Simulation summary

crystal	space group	system	theory	remark	result
Sr3Ca3Co2CuAl3	Cm	-	r2SCAN	-	near-Fermi-level density of states (DOS, window half-width ≈ 0.4 eV) 0.824 states/eV per atom; maximum zone-centre phonon frequency ω_max of the modelled cell 319.0 1/cm; mixing energy relative to SrCaCuAl and SrCaCoAl in the R3m structure -2.586 meV atom⁻¹
Nb5TaN6	R32, No. 155	-	SCAN	-	near-Fermi-level density of states (DOS, window half-width ≈ 0.4 eV) 0.124 states/eV per atom
Ta2NbTiS8	Pmm2	-	rVV10	-	near-Fermi-level density of states (DOS, window half-width ≈ 0.4 eV) 0.581 states/eV per atom; spin polarization near the Fermi level 10.48 %; Hill-averaged shear modulus G_H 23.07 GPa; polycrystalline Young's modulus (Hill) 60.08 GPa; largest on-site spin moment 0.312 Bohr magnetons; Poisson's ratio ν_H in the Hill approximation 0.302
GaAl2Ag3Au3Y3	Imm2, No. 44	+3.6% uniaxial strain parallel to [001]	rev-vdW-DF2	-	near-Fermi-level density of states (DOS, window half-width ≈ 0.4 eV) 0.376 states/eV per atom
Pt2IrCo2Gd	Imma, No. 74	-	r²SCAN+SOC	-	near-Fermi-level density of states (DOS, window half-width ≈ 0.4 eV) 0.889 states/eV per atom; largest on-site spin moment 6.707 Bohr magnetons; largest magnitude of the atomic orbital moment μ_L 0.102 Bohr magnetons
Nb3Ru6InGa2	Immm	-	WC	-	near-Fermi-level density of states (DOS, window half-width ≈ 0.4 eV) 0.174 states/eV per atom
InGa2AlP2N2	Pmm2	-	SCAN	-	near-Fermi-level density of states (DOS, window half-width ≈ 0.4 eV) 0.069 states/eV per atom
fluorite-type cobalt disilicide	Fm-3m, No. 225	-	LDA	-	near-Fermi-level density of states (DOS, window half-width ≈ 0.4 eV) 0.311 states/eV per atom
GaPdTe4	P-1, No. 2	-	r2SCAN	doubtful: this method may have relaxed the cell to another structure than the given one	near-Fermi-level density of states (DOS, window half-width ≈ 0.4 eV) 0.458 states/eV per atom; maximum zone-centre phonon frequency ω_max of the modelled cell 175.0 1/cm
AuMgCa2	Cmmm, No. 65	-	HSE06	-	near-Fermi-level density of states (DOS, window half-width ≈ 0.4 eV) 0.619 states/eV per atom
BAl5N4P2	P3m1, No. 156	-	HSE06	-	near-Fermi-level density of states (DOS, window half-width ≈ 0.4 eV) 0.027 states/eV per atom
Ag2Au3Cd3	C2/m, No. 12	-	r2SCAN	-	near-Fermi-level density of states (DOS, window half-width ≈ 0.4 eV) 0.268 states/eV per atom; maximum zone-centre phonon frequency ω_max of the modelled cell 156.1 1/cm
Bi2Sn3P6	R3m	-	LDA	-	near-Fermi-level density of states (DOS, window half-width ≈ 0.4 eV) 0.278 states/eV per atom
Sn3PbGe8	Cm	-	HSE06	-	near-Fermi-level density of states (DOS, window half-width ≈ 0.4 eV) 0.061 states/eV per atom; mixing energy relative to SnGe2 and PbGe2 in the Imma structure 7.580 meV atom⁻¹
HfNb2O4	I41/amd	-	HSE06	doubtful: this method may have relaxed the cell to another structure than the given one	near-Fermi-level density of states (DOS, window half-width ≈ 0.4 eV) 0.242 states/eV per atom
NbMoCr2C2	P4mm	-	AM05	-	near-Fermi-level density of states (DOS, window half-width ≈ 0.4 eV) 0.665 states/eV per atom